Computed values

MnZnSe2 in P3m1, -1.6% biaxial strain in the (11-20) plane by DFT-PBEsol => magnetization M 1.2 μB per atom
Pb2HfRuO6 in P4/mmm, at 9 GPa by DFT (r2SCAN) => magnetization M 0.2 μB per atom
Zr2VF11 in No. 72 by DFT (r2SCAN) => magnetization M 0.1 μB per atom
Co2Ba4Sb2O9 in No. 69 by PBE+U => magnetization M 0.3 μB per atom
Ag3MnNi4 in No. 139 by DFT-PBEsol => magnetization M 0.7 μB per atom
Bi4Mn2MgCa in No. 25 by DFT (r2SCAN) => magnetization M 0.0 μB per atom
FeCo2Pd in P2/m by DFT-PBE => magnetization M 1.6 μB per atom
monoclinic Cr3Te4 by hybrid DFT (HSE06) => magnetization M 1.4 μB per atom; vs experiment: saturation moment per atom = 0.986 μB (monoclinic)
CrCd2PO6 in No. 63 by PBE+U => magnetization M 0.0 μB per atom
Co3MnNb2 in No. 194 by DFT (r2SCAN) => magnetization M 1.0 μB per atom
GaCoF5 in No. 63 by DFT (r2SCAN) => magnetization M 0.0 μB per atom
CuNiCo2 in No. 187 by DFT (r2SCAN) => magnetization M 1.1 μB per atom
cesium tetrafluoromanganate(II) (Cs2MnF4) in No. 139, external pressure of 2 GPa by DFT-PBEsol => magnetization M 0.7 μB per atom
Lu2NiSi4O12 in C2/m by DFT (r2SCAN) => magnetization M 0.1 μB per atom
HfMn6Ga6 in P6/mmm, on the lattice of HfMn6Sn6 by DFT-PBE => magnetization M 1.1 μB per atom
AlFeLa2O6 in No. 123 by r2SCAN+rVV10 => magnetization M 0.5 μB per atom